DFT (r2SCAN) predicts that L12 Ni$_{3}$Ge has a formation enthalpy of -0.2 eV atom⁻¹. Experimentally, it has a formation enthalpy of -117 kJ/mol.
DFT (PBEsol) gives tetragonal MoNi$_{8}$ (space group I4/mmm) (wavelength: 633, thickness: 10) a ⟨σ$_{abs}$⟩/V over the 400–700 nm band for a small sphere in H₂O of 10.2 μm² per μm³, a ⟨σ$_{abs}$⟩/V over the 700–1350 nm band for a small sphere in H₂O of 2.4 μm² per μm³ and a mean imaginary relative permittivity ε″ due to interband transitions in the 800–2500 nm range of 73.5.
DFT (r2SCAN) gives MgIn2O4 (space group P4122) a volume per atom of 12 Å^3/atom.
linear response in r²SCAN predicts that monoclinic ordered Hf$_{2.5}$Zr$_{0.5}$C$_{2}$ (space group C2/m) has a λ$_{e}$-ph of 1.19.